thermal ALD of TiSi on Si-terminated TiSi(210) (axes b < c < a) from TiCpCl3, then SiHCl3, then H2, doses: 10 Pa for 2 s then 100 Pa for 10 s then 100 Pa for 10 s, with 5 s purges by a mean-field microkinetic model on optB88-vdW//rev-vdW-DF2 (worse than guessing on published processes) (remark: this model missed its lab check; the model has no sink for the precursor's carbon, so any that stays limits growth; some by-products' volatility is assumed; no growth of TiSi, with solid TiC favoured; that may be false, as this functional puts deposition too far uphill) → net Si growth per cycle (200 °C) 0.00 atoms/nm², net Ti growth per cycle (200 °C) 0.00 atoms/nm², net Si growth per cycle (300 °C) -0.012 atoms/nm², net Ti growth per cycle (300 °C) -0.012 atoms/nm²
bixbyite In2O3 (Ia-3), Al on In's site, charge +1, C2 symmetry by RPBE at r²SCAN's lattice → mean distance from Al to 6 O neighbours (for the defect's Al) 1.986 Å
polar orthorhombic Pca21 phase of HfO2 with sulfur on 3.12% of the anion sites, zero stress, Hf32O62S2 supercell, homogeneous polarization switching via the tetragonal phase by HSE06 on r²SCAN+rVV10 geometries (remark: not checked against measurements; the tetragonal structure is distorted) → switching barrier 92.0 meV per formula unit
non-crystalline In-Zn oxide of metal composition In:Zn = 1:2, In atom (with a share of the trapped electrons; neighbours O at 2.14, 2.20, 2.22, 2.30 and 2.53 Å; nearest metal In at 2.93 Å; 2.17 Å from the defect) at an O vacancy holding one H (charge -1; as H on metal; the missing O was bonded to 2 In and 2 Zn; nearest metals In at 1.9 Å, Zn at 2.1 Å, Zn at 2.1 Å, In at 2.2 Å and Zn at 3.5 Å) by LAK on r²SCAN geometries (remark: such values missed their lab check, which had only other elements; a learned potential made the glass; it may ionize in a larger cell; metals trap two of the electrons, and in HSE06 such forms are almost never as stable as charge +1) → quadrupole coupling C_Q of ¹¹⁵In 268 MHz, field-gradient asymmetry η 0.35
formation of Ti(SiHCl2)Cl3 from TiCl4 and SiHCl via gas-phase insertion by r²SCAN-D4//ωB97X-D3(BJ) (remark: the same calculation in ωB97M-V missed its lab check on transition metals' reaction enthalpies) → reaction enthalpy at 298 K -127.7 kJ/mol
excess helium atom in a-TaN, single cell, highest saddle of the easiest percolating path, neighbours Ta 1.81, Ta 2.00, N 2.08 Å, no ZPE by r2SCAN (remark: not checked against measurements; for H in metallic glasses such barriers are mostly above the measured ones; a learned potential made the glass) → activation energy of permeation (per atom, from He gas) 3.62 eV, activation energy of diffusion 2.73 eV
metathesis reaction RuOF4 + SiH(CH3)3 → RuH(O)F3 + SiF(CH3)3 in the gas phase by ωB97X-D3(BJ) → Si-F distance (new bond in the second product) 1.62 Å, Si-F Mayer bond order (new bond in the second product) 1.07, Hirshfeld charge on the Si in the second product 0.45 e
step cyclo[C(CH3)(SiCl)CHCHCHCH]* → (C5H4CH3)* + SiCl* on Si-terminated ZrSi2(021) (axes c < a < b) by harmonic transition-state theory on rev-vdW-DF2 (remark: this method missed its lab check on barriers) → log10 of the forward rate constant in s⁻¹ (200 °C) 10.9, log10 of the forward rate constant in s⁻¹ (300 °C) 11.3, log10 of the forward rate constant in s⁻¹ (400 °C) 11.6, log10 of the backward rate constant in s⁻¹ (300 °C, per site at unit coverages) 3.4